Calculated properties

| Formula | Space group | System | Method | Remark | Result |
|---|---|---|---|---|---|
| MgSc4C2S | P-6m2 | S_C⁰ center, 32-atom supercell | HSE12 | - | density of states within about 0.4 eV of the Fermi level 0.345 states/eV per atom |
| NiCuTe (nickel copper telluride) | P4/nmm | (001) surface plane, 5.8 Å thick film | r²SCAN+rVV10 | - | surface energy 0.62 J/m² |
| TaSnSe4 (tantalum tin selenide) | C2/m | freestanding sheet, 1-layer-thick film | r²SCAN+D3(BJ) | - | formation energy -0.55 eV per atom |
| Ta-W-Mn compound Ta2WMn | P4/mmm | (110) surface plane, 11.0 Å thick film | TASK | doubtful: a missing or small moment may come from starting with too little spin, or none | density of states within about 0.2 eV of the Fermi level 0.708 states/eV per atom |
| W5Ag3 | Immm | (100) surface, 6.7 Å film | r2SCAN meta-GGA | doubtful: the cells may differ in a second way, such as a distortion that only some of them made, so their differences needn't come from the stated change | density of states within about 0.2 eV of the Fermi level 0.644 states/eV per atom |
| Cs2IrClBr5 | I4mm | Fe_Ir center, site fraction 1/4 | DFT (PBEsol) | doubtful | substitution energy -0.40 eV |
| CaNb2O6 (calcium metaniobate) | C2/m | (010) surface plane, 5.7 Å thick film | DFT (PBEsol) | - | electron affinity 3.16 eV |
| HfRuSi (hafnium ruthenium silicide) | Pnma | (010) surface plane, 8.1 Å thick film | mBEEF | - | theoretical band gap 0.00 eV |
| CoTeS | P3m1 | freestanding sheet, 1-layer-thick film | r²SCAN+rVV10 | - | mean distance to the nearest neighbour 2.342 Å; height between the outermost atoms 2.831 Å; lattice constant a 3.338 Å |
| Rh-Co compound RhCo | C2/m | - | r2SCAN meta-GGA | - | density of states within about 0.2 eV of the Fermi level 1.053 states/eV per atom; mean Fermi velocity 3.349 10⁵ m/s; spin polarisation near the Fermi level -42.26 %; largest spin moment on one atom 2.086 μB |
| MoZnInF6 (molybdenum zinc indium fluoride) | P312 | (11-20) surface plane, 8.2 Å thick film | DFT (PBEsol) | - | ionization energy 4.64 eV |
| AgCu2Cl4 | P-42m | neutral Ag vacancy, 28-atom cell | vdW-DF | - | density of states within about 0.4 eV of the Fermi level 1.322 states/eV per atom |
| Nb2Mo2O11 (niobium molybdenum oxide) | R-3m | freestanding sheet, 1-layer-thick film | HSE12 | doubtful | hole mass (harmonic mean over directions) 1.395 m_e |
| NbS2 (niobium disulphide) | R-3m | freestanding sheet, layer count 4 | DFT-LDA | - | work function 5.58 eV |
| Ag-Zn-Ga compound Ag8Zn2Ga | - | (001)-oriented slab, thickness ≈ 12 Å, indices referred to the ordered cell, Au substituted for the outermost Ag | OFR2 | - | work function 4.43 eV |
| Sc-Co-Ni compound Sc5CoNi4 | P4/mmm | (110) surface plane, 4.4 Å thick film | DFT (PBEsol) | - | surface energy 1.43 J/m² |
| Cr-Pt-Au compound CrPt6Au | P4/mmm | - | PBEsol+DMFT | - | largest lasting moment of a d shell in the paramagnet 3.326 μB; largest instantaneous moment of a d shell 3.611 μB |
| WV2IrO8 (tungsten vanadium iridium oxide) | Imm2 | - | DFT (PBEsol) | - | lowest optical phonon at the zone centre (negative if imaginary) 130.9 cm⁻¹ |
| Sb2OS2 (antimony oxysulfide) | Cmc21 | - | TASK | - | median energy of the optical transitions 4.733 eV |
| Pd-Ni-Zn-In compound PdNiZnIn | F-43m | - | GAM | - | lowest optical phonon at the zone centre (negative if imaginary) 143.3 cm⁻¹ |
| YAgTe2O8 | I-4 | vanadium atom occupying a tellurium lattice site (site 1 of 2), site fraction 1/8 | DFT (PBEsol) | - | net spin moment of the cell 1 μB; largest spin moment on one atom 0.147 μB |
| Ti-In compound Ti5In4 | I4/mmm | (110) surface plane, 21.4 Å thick film | DFT (PBEsol) | - | density of states within about 0.2 eV of the Fermi level 1.020 states/eV per atom |
| ordered Cs0.5Rb0.5NaCdO2 | C2 | - | HSE06 hybrid DFT | - | theoretical band gap 2.56 eV |
| NbCr4Ga | F-43m | neutral Cr-on-Ga antisite, 24-atom cell, from the pure elements | AM05 | doubtful: it includes the strain energy of another functional's geometry | formation energy 1.06 eV |